First-principles data

transition-state theory on HSE06-D3(BJ)//r2SCAN+rVV10 run on amorphous SiO₂ with 4.1×10¹⁴ OH/cm², bis(tert-butylimido)bis(dimethylamido)molybdenum adsorbed on a full inhibitor layer of (dimethylamino)trimethylsilane (bound by SiMe3(NMe2) + H* → SiC3H9* + C2H7N; 2.8 per nm²), less one molecule per cell,, 1.45 nm² cell, gas at 10 Pa (remark: not checked against measurements; one patch of a glass that a learned potential made; the slab has a lower form; with estimated vibrations) finished: log₁₀ of the equilibrium fractional surface coverage of the undissociated molecule at 250 °C, reactions excluded = -8.6